r2SCAN+rVV10 gives amorphous tin indium gallium aluminum oxide (Sn₀.₄₄In₀.₂₁Ga₀.₁₈Al₀.₁₇O₁.₇₂) (remark: a learned potential made the glass) a harmonic specific heat at 100 K of 0.167 J g⁻¹ K⁻¹, a harmonic specific heat at 150 K of 0.254 J g⁻¹ K⁻¹, a harmonic specific heat at 200 K of 0.323 J g⁻¹ K⁻¹, a harmonic specific heat at 250 K of 0.376 J g⁻¹ K⁻¹, a harmonic specific heat at 300 K of 0.415 J g⁻¹ K⁻¹ and a harmonic specific heat at 400 K of 0.466 J g⁻¹ K⁻¹.
r2SCAN+rVV10 predicts that amorphous aluminum silicon hafnium tantalum oxide (Al₀.₄₃Si₀.₂₁Hf₀.₁₈Ta₀.₁₈O₁.₈₇₅) (remark: a learned potential made the glass) has a harmonic specific heat at 100 K of 0.157 J g⁻¹ K⁻¹, a harmonic specific heat at 150 K of 0.246 J g⁻¹ K⁻¹, a harmonic specific heat at 200 K of 0.321 J g⁻¹ K⁻¹, a harmonic specific heat at 250 K of 0.381 J g⁻¹ K⁻¹, a harmonic specific heat at 300 K of 0.428 J g⁻¹ K⁻¹ and a harmonic specific heat at 400 K of 0.495 J g⁻¹ K⁻¹.
r2SCAN+rVV10 gives amorphous Te-Ge-Ga (25 at.% Ge and 8 at.% Ga, balance Te) (remark: a learned potential made the glass) a harmonic specific heat at 100 K of 0.180 J g⁻¹ K⁻¹, a harmonic specific heat at 150 K of 0.203 J g⁻¹ K⁻¹, a harmonic specific heat at 200 K of 0.213 J g⁻¹ K⁻¹, a harmonic specific heat at 250 K of 0.218 J g⁻¹ K⁻¹, a harmonic specific heat at 300 K of 0.221 J g⁻¹ K⁻¹ and a harmonic specific heat at 400 K of 0.224 J g⁻¹ K⁻¹.
r2SCAN+rVV10 predicts that amorphous Ta-Ba-Ge-O (cation ratio Ta:Ba:Ge = 76:15:9) (remark: a learned potential made the glass) has a harmonic specific heat at 100 K of 0.137 J g⁻¹ K⁻¹, a harmonic specific heat at 150 K of 0.195 J g⁻¹ K⁻¹, a harmonic specific heat at 200 K of 0.240 J g⁻¹ K⁻¹, a harmonic specific heat at 250 K of 0.274 J g⁻¹ K⁻¹, a harmonic specific heat at 300 K of 0.300 J g⁻¹ K⁻¹ and a harmonic specific heat at 400 K of 0.334 J g⁻¹ K⁻¹.
r2SCAN+rVV10 gives amorphous Ge-doped SiO₂ (8 cation % Ge) (remark: a learned potential made the glass; the cells have voids) a harmonic specific heat at 500 K of 0.922 J g⁻¹ K⁻¹ and a harmonic specific heat at 600 K of 0.984 J g⁻¹ K⁻¹.
r2SCAN+rVV10 predicts that amorphous Bi69Si16Nb15 oxide (remark: a learned potential made the glass) has a harmonic specific heat at 100 K of 0.144 J g⁻¹ K⁻¹, a harmonic specific heat at 150 K of 0.194 J g⁻¹ K⁻¹, a harmonic specific heat at 200 K of 0.232 J g⁻¹ K⁻¹, a harmonic specific heat at 250 K of 0.259 J g⁻¹ K⁻¹, a harmonic specific heat at 300 K of 0.280 J g⁻¹ K⁻¹ and a harmonic specific heat at 400 K of 0.306 J g⁻¹ K⁻¹.
r2SCAN predicts that Co-B glass (15 at.% B, balance Co) (remark: a learned potential made the glass) has a harmonic specific heat at 100 K of 0.229 J g⁻¹ K⁻¹, a harmonic specific heat at 150 K of 0.319 J g⁻¹ K⁻¹, a harmonic specific heat at 200 K of 0.371 J g⁻¹ K⁻¹, a harmonic specific heat at 250 K of 0.403 J g⁻¹ K⁻¹, a harmonic specific heat at 300 K of 0.423 J g⁻¹ K⁻¹ and a harmonic specific heat at 400 K of 0.446 J g⁻¹ K⁻¹.
r2SCAN+rVV10 gives amorphous Zr61Ta33Nb6 oxide (remark: a learned potential made the glass) a harmonic specific heat at 100 K of 0.154 J g⁻¹ K⁻¹, a harmonic specific heat at 150 K of 0.236 J g⁻¹ K⁻¹, a harmonic specific heat at 200 K of 0.300 J g⁻¹ K⁻¹, a harmonic specific heat at 250 K of 0.347 J g⁻¹ K⁻¹, a harmonic specific heat at 300 K of 0.382 J g⁻¹ K⁻¹ and a harmonic specific heat at 400 K of 0.428 J g⁻¹ K⁻¹.
r2SCAN+rVV10 predicts that amorphous Sb24S76 (remark: a learned potential made the glass) has a harmonic specific heat at 500 K of 0.448 J g⁻¹ K⁻¹ and a harmonic specific heat at 600 K of 0.453 J g⁻¹ K⁻¹.
r2SCAN+rVV10 gives amorphous Se-Si-Ge (15 at.% Si and 12 at.% Ge, balance Se) (remark: a learned potential made the glass) a harmonic specific heat at 100 K of 0.220 J g⁻¹ K⁻¹, a harmonic specific heat at 150 K of 0.269 J g⁻¹ K⁻¹, a harmonic specific heat at 200 K of 0.297 J g⁻¹ K⁻¹, a harmonic specific heat at 250 K of 0.314 J g⁻¹ K⁻¹, a harmonic specific heat at 300 K of 0.324 J g⁻¹ K⁻¹ and a harmonic specific heat at 400 K of 0.336 J g⁻¹ K⁻¹.
r2SCAN+rVV10 predicts that amorphous Si₂₄Y₉.₅Al₄.₆O₄₇.₇N₁₄.₂ (remark: a learned potential made the glass) has a harmonic specific heat at 500 K of 0.777 J g⁻¹ K⁻¹ and a harmonic specific heat at 600 K of 0.822 J g⁻¹ K⁻¹.
r2SCAN+rVV10 predicts that amorphous Se-Ge-S (26 at.% Ge and 22 at.% S, balance Se) (remark: a learned potential made the glass) has a harmonic specific heat at 500 K of 0.361 J g⁻¹ K⁻¹ and a harmonic specific heat at 600 K of 0.364 J g⁻¹ K⁻¹.
r2SCAN+rVV10 predicts that amorphous Al₄₄.₈O₃₁.₅N₂₃.₈ (remark: a learned potential made the glass) has a harmonic specific heat at 500 K of 1.01 J g⁻¹ K⁻¹ and a harmonic specific heat at 600 K of 1.06 J g⁻¹ K⁻¹.
r2SCAN+rVV10 gives amorphous BaTiO₃ (remark: a learned potential made the glass) a harmonic specific heat at 500 K of 0.483 J g⁻¹ K⁻¹ and a harmonic specific heat at 600 K of 0.497 J g⁻¹ K⁻¹.
r2SCAN+rVV10 gives amorphous silicon lanthanum zirconium oxide (Si₀.₅La₀.₂₅Zr₀.₂₅O₁.₈₇₅) (remark: a learned potential made the glass) a harmonic specific heat at 500 K of 0.597 J g⁻¹ K⁻¹ and a harmonic specific heat at 600 K of 0.625 J g⁻¹ K⁻¹.
r2SCAN+rVV10 predicts that a-Si₀.₂₄B₀.₁₃C₀.₅₇H₀.₀₆ (density 2.002 g/cm³) (remark: a learned potential made the glass) has a harmonic specific heat at 500 K of 1.19 J g⁻¹ K⁻¹ and a harmonic specific heat at 600 K of 1.29 J g⁻¹ K⁻¹.
r2SCAN+rVV10 predicts that amorphous Sb-Se-Ge (47 at.% Se and 5 at.% Ge, balance Sb) (remark: a learned potential made the glass) has a harmonic specific heat at 100 K of 0.195 J g⁻¹ K⁻¹, a harmonic specific heat at 150 K of 0.222 J g⁻¹ K⁻¹, a harmonic specific heat at 200 K of 0.234 J g⁻¹ K⁻¹, a harmonic specific heat at 250 K of 0.240 J g⁻¹ K⁻¹, a harmonic specific heat at 300 K of 0.243 J g⁻¹ K⁻¹ and a harmonic specific heat at 400 K of 0.247 J g⁻¹ K⁻¹.
r2SCAN predicts that amorphous Ni60Nb40 (remark: a learned potential made the glass) has a harmonic specific heat at 500 K of 0.336 J g⁻¹ K⁻¹ and a harmonic specific heat at 600 K of 0.339 J g⁻¹ K⁻¹.
r2SCAN predicts that Co-Si-Ta glass (16 at.% Si and 10 at.% Ta, balance Co) (remark: a learned potential made the glass; some cells are partly ordered) has a harmonic specific heat at 500 K of 0.363 J g⁻¹ K⁻¹ and a harmonic specific heat at 600 K of 0.367 J g⁻¹ K⁻¹.
r2SCAN+rVV10 predicts that amorphous Ge19Te72S9 (remark: a learned potential made the glass) has a harmonic specific heat at 500 K of 0.227 J g⁻¹ K⁻¹ and a harmonic specific heat at 600 K of 0.228 J g⁻¹ K⁻¹.
r2SCAN+rVV10 predicts that amorphous zirconium hafnium lanthanum oxide (Zr₀.₆₃Hf₀.₃₂La₀.₀₅O₁.₉₇₅) (remark: a learned potential made the glass) has a harmonic specific heat at 100 K of 0.148 J g⁻¹ K⁻¹, a harmonic specific heat at 150 K of 0.228 J g⁻¹ K⁻¹, a harmonic specific heat at 200 K of 0.290 J g⁻¹ K⁻¹, a harmonic specific heat at 250 K of 0.336 J g⁻¹ K⁻¹, a harmonic specific heat at 300 K of 0.369 J g⁻¹ K⁻¹ and a harmonic specific heat at 400 K of 0.411 J g⁻¹ K⁻¹.
r2SCAN+rVV10 gives amorphous Si45As25Se30 (remark: a learned potential made the glass) a harmonic specific heat at 100 K of 0.230 J g⁻¹ K⁻¹, a harmonic specific heat at 150 K of 0.302 J g⁻¹ K⁻¹, a harmonic specific heat at 200 K of 0.349 J g⁻¹ K⁻¹, a harmonic specific heat at 250 K of 0.379 J g⁻¹ K⁻¹, a harmonic specific heat at 300 K of 0.398 J g⁻¹ K⁻¹ and a harmonic specific heat at 400 K of 0.420 J g⁻¹ K⁻¹.
r2SCAN predicts that Fe-B-Nb glass (26 at.% B and 12 at.% Nb, balance Fe) (remark: a learned potential made the glass) has a harmonic specific heat at 100 K of 0.211 J g⁻¹ K⁻¹, a harmonic specific heat at 150 K of 0.306 J g⁻¹ K⁻¹, a harmonic specific heat at 200 K of 0.365 J g⁻¹ K⁻¹, a harmonic specific heat at 250 K of 0.404 J g⁻¹ K⁻¹, a harmonic specific heat at 300 K of 0.431 J g⁻¹ K⁻¹ and a harmonic specific heat at 400 K of 0.462 J g⁻¹ K⁻¹.
r2SCAN+rVV10 gives amorphous niobium titanium aluminum silicon oxide (Nb₀.₆₂Ti₀.₂Al₀.₁₁Si₀.₀₇O₂.₂₅₅) (remark: a learned potential made the glass) a harmonic specific heat at 500 K of 0.652 J g⁻¹ K⁻¹ and a harmonic specific heat at 600 K of 0.678 J g⁻¹ K⁻¹.
r2SCAN+rVV10 gives amorphous indium aluminum gallium tin oxide (In₀.₆₆Al₀.₁₆Ga₀.₁₁Sn₀.₀₇O₁.₅₃₅) (remark: a learned potential made the glass) a harmonic specific heat at 100 K of 0.174 J g⁻¹ K⁻¹, a harmonic specific heat at 150 K of 0.255 J g⁻¹ K⁻¹, a harmonic specific heat at 200 K of 0.318 J g⁻¹ K⁻¹, a harmonic specific heat at 250 K of 0.365 J g⁻¹ K⁻¹, a harmonic specific heat at 300 K of 0.400 J g⁻¹ K⁻¹ and a harmonic specific heat at 400 K of 0.444 J g⁻¹ K⁻¹.
r2SCAN+rVV10 predicts that amorphous Se-Ge (24 at.% Ge, balance Se) (remark: a learned potential made the glass) has a harmonic specific heat at 500 K of 0.315 J g⁻¹ K⁻¹ and a harmonic specific heat at 600 K of 0.317 J g⁻¹ K⁻¹.
r2SCAN predicts that amorphous Ti52Cu30Ir13Co5 (remark: a learned potential made the glass; some cells are partly ordered) has a harmonic specific heat at 500 K of 0.339 J g⁻¹ K⁻¹ and a harmonic specific heat at 600 K of 0.341 J g⁻¹ K⁻¹.
r2SCAN+rVV10 predicts that amorphous zinc gallium oxide (Zn₀.₆Ga₀.₄O₁.₂) (remark: a learned potential made the glass) has a harmonic specific heat at 100 K of 0.228 J g⁻¹ K⁻¹, a harmonic specific heat at 150 K of 0.325 J g⁻¹ K⁻¹, a harmonic specific heat at 200 K of 0.399 J g⁻¹ K⁻¹, a harmonic specific heat at 250 K of 0.454 J g⁻¹ K⁻¹, a harmonic specific heat at 300 K of 0.494 J g⁻¹ K⁻¹ and a harmonic specific heat at 400 K of 0.545 J g⁻¹ K⁻¹.
r2SCAN predicts that amorphous Ta52Mo38Ni10 (remark: a learned potential made the glass; some cells are partly ordered) has a harmonic specific heat at 100 K of 0.127 J g⁻¹ K⁻¹, a harmonic specific heat at 150 K of 0.153 J g⁻¹ K⁻¹, a harmonic specific heat at 200 K of 0.165 J g⁻¹ K⁻¹, a harmonic specific heat at 250 K of 0.171 J g⁻¹ K⁻¹, a harmonic specific heat at 300 K of 0.175 J g⁻¹ K⁻¹ and a harmonic specific heat at 400 K of 0.178 J g⁻¹ K⁻¹.
r2SCAN+rVV10 gives amorphous In38Sn35Zn27 oxide (remark: a learned potential made the glass) a harmonic specific heat at 100 K of 0.175 J g⁻¹ K⁻¹, a harmonic specific heat at 150 K of 0.253 J g⁻¹ K⁻¹, a harmonic specific heat at 200 K of 0.313 J g⁻¹ K⁻¹, a harmonic specific heat at 250 K of 0.357 J g⁻¹ K⁻¹, a harmonic specific heat at 300 K of 0.389 J g⁻¹ K⁻¹ and a harmonic specific heat at 400 K of 0.428 J g⁻¹ K⁻¹.
r2SCAN gives amorphous W63B37 (remark: a learned potential made the glass) a harmonic specific heat at 500 K of 0.191 J g⁻¹ K⁻¹ and a harmonic specific heat at 600 K of 0.196 J g⁻¹ K⁻¹.
r2SCAN+rVV10 predicts that amorphous Si51B36Y13 oxide (remark: a learned potential made the glass) has a harmonic specific heat at 500 K of 0.912 J g⁻¹ K⁻¹ and a harmonic specific heat at 600 K of 0.975 J g⁻¹ K⁻¹.